Simulation summary

Al4PAsSb2 [R3m], substitutional Zn impurity at the Al site (next to 1 As and 3 P), 1 out of 16 by PET-OMat-S (machine-learned potential) -> substitution energy E_sub 0.5 eV
LaIr2Al2 intermetallic [P4/nmm], (100) surface plane, film thickness 6.4 Å by optB88-vdW (remark: doubtful: it includes the strain energy of another functional's geometry) -> surface energy γ 1.7 J m⁻²
Ag3VTe4 [P-43m], Bi substituting for Te, 1 in 16 by PET-MAD-S 1.6+D3(BJ) (machine-learned potential) -> substitution energy E_sub 1.3 eV
NaLiInGaS4 [I-4] by DFT-HSE06 -> calculated band gap Eg 3.6 eV
yttrium scandium aluminum nitride YSc3Al2N6 [C2/m], neutral vacancy on the Sc sublattice (site 1 of 2), relative to the pure elements, supercell of 36 atoms by r2SCAN+rVV10 -> defect formation enthalpy ΔHf 10.4 eV
Ti4RhPd intermetallic [P4/mmm] by DFT-r2SCAN -> volume 16 Å3/atom
CaCuBi [Pnma] by DFT-r2SCAN (remark: doubtful: it relaxed to a cell whose proportions differ from the given one's by over 8%) -> polycrystalline shear modulus in the Voigt-Reuss-Hill approximation 30.80 GPa, Young's modulus E in the Hill approximation 76.72 GPa, VRH Poisson's ratio 0.245, aggregate compressional wave velocity VP 3.619 km s⁻¹, shear sound speed (polycrystalline) 2.102 km s⁻¹, Debye characteristic temperature from elastic data 238.1 K
TiSn3S5Se3 [P1], neutral vacancy on the S sublattice (site 3 of 5), calculated in a cell of 24 atoms by rVV10 -> mean density of states in a window of roughly ±0.4 eV centred on EF 0.296 states/eV per atom
(10-10)-oriented beta-Po surface, film thickness 9.6 Å by N12-SX (remark: doubtful) -> work function 4.4 eV
CaMg4Sn3 intermetallic [P4/mmm], substitutional Cd impurity at the Mg site, doped with 12.5% cadmium by DFT (LDA) -> mean density of states in a window of roughly ±0.4 eV centred on EF 0.267 states/eV per atom
A15 Nb3Pt [Pm-3n], substitutional Sc impurity at the Pt site, 1 out of 8 by DFT-PBEsol -> substitution energy E_sub 2.1 eV
ScRh4In3 intermetallic [C2/m] by DFT-HSE06 -> mean density of states in a window of roughly ±0.4 eV centred on EF 0.325 states/eV per atom
(11-20)-oriented ordered ZnS0.5Te0.5 surface [R3m], film thickness 6.1 Å by HSE06@PBE -> calculated Eg (direct) 2.781 eV
HfPtS3Se [Pm] by HSE06+D3 -> calculated Eg (direct) 1.810 eV, orientationally averaged effective hole mass (harmonic average) 0.863 m_e
In3GaAl2N4P2 [C2] by SevenNet-l3i5 (machine-learned potential) -> formation energy from the elements -0.3 eV per atom
titanium platinum silicide Ti2PtSi2 [P4/mbm] by GAM -> mean density of states in a window of roughly ±0.4 eV centred on EF 0.582 states/eV per atom